Calculated properties

ordered Hf0.5Zr0.5O2 in Cmmm, P_O, at the 4g Wyckoff position with 1 Hf and 2 Zr nearest neighbors averaging 2.10 Å, chemical potentials fixed at their pure-element values by hybrid DFT (HSE06) (remark: not checked against measurements) → formation energy with Fermi level in mid gap 5.34 eV, most stable charge with Fermi level in mid gap 5 e, formation energy with Fermi level at valence band top (charge +5) -8.06 eV, formation energy with Fermi level at valence band top (charge +3) -1.84 eV, formation energy with Fermi level at valence band top (charge -1) 11.15 eV
amorphous In2O3, O atom (bonded to 3 In; 2.85 Å from the defect) at interstitial H (charge -1; as a hydroxyl; nearest metals In at 2.5 Å, In at 2.6 Å, In at 2.6 Å, In at 2.7 Å and In at 3.0 Å) by LAK on r²SCAN geometries (remark: such values missed their lab check; a learned potential made the glass; it may ionize in a larger cell; metals trap two of the electrons, and in HSE06 such forms are almost never as stable as charge +1; includes a lasting rearrangement of the glass; the sign means little, as η is near 1) → quadrupole coupling C_Q of ¹⁷O -3.64 MHz
baddeleyite-type HfO2, Ti_Hf–v_O complex, oxygen site having 3 hafnium neighbours, mean distance 2.08 Å, excess of spin-up over spin-down worth 1 μB at charge +1 and 2 μB at charge 0 by hybrid DFT (HSE06) (remark: the host also self-traps holes; such values missed their lab check) → emission width at 0 K (hole capture at charge 0) 0.50 eV
tetragonal SrTiO3 in I4/mcm, Os on Ti's site, charge +2, spin 1, about C1 symmetry, nucleus: O with 1 Os at 1.87 Å, 1 Ti at 2.15 Å and 2 Sr at 2.72 to 2.73 Å, 1.87 Å from the atom with the most spin, mean of 2 alike by DD-PBE0 on HSE06 geometries (remark: some of the distortion may be the host's own) → isotropic ¹⁷O hyperfine coupling a -2.47 MHz, axial ¹⁷O hyperfine coupling b (A∥ = a + 2b) -9.43 MHz, quadrupole coupling eQVzz/h of ¹⁷O 2.95 MHz, net spin on the atom (in its Voronoi cell) 0.101 electrons
Be-doped SiGe (F-43m, 3.7×10²⁰ cm⁻³, 1.56% of Si sites substituted), ordered alloy, neutral dopants in a periodic supercell, undoped r2SCAN lattice parameters, without SOC by TASK on r²SCAN geometries (remark: the same calculation in HSE06 missed its lab check) → calculated change in the band gap (undoped host with as many holes in jellium) 0.018 eV, optical effective mass (undoped host with as many holes in jellium) 0.294 m_e, unscreened plasma energy (undoped host with as many holes in jellium) 1.85 eV
wurtzite ZnO, clean (10-10) surface, ordered monolayer of the carboxylic acid C7H6O2 (R-COOH → RCOO* + H*, R = phenyl, H* on a surface anion), 3.98 molecules/nm², 2 per cell by optB88-vdW on rev-vdW-DF2 geometries (remark: this kind of calculation missed its lab check; such changes were mostly too negative) → change in work function on coating (the step in the vacuum level, with no band bending) -0.78 eV
HCO adsorbed on Mo(321) precovered with 1.2 PhEt per nm², 1.67 nm² cell, PhEt: ethylbenzene by optB88-vdW//rev-vdW-DF2 (remark: the same calculation in rev-vdW-DF2 missed its lab check on clean surfaces; the clean surface's cell may differ in width) → change in adsorption energy from the clean surface (positive if weaker) -0.01 eV
InGaZnO4 in P2/m, Al on Zn's site next to a vacancy of Zn, with its cations ordered, net spin 1 μB at charge +2 and 0 μB at charge +1 by DFT (r2SCAN) (remark: one charge is never the lowest (negative U); this method missed its lab check) → transition level above valence band (+2/+1) 0.07 eV, transition level below conduction band (+2/+1) 1.72 eV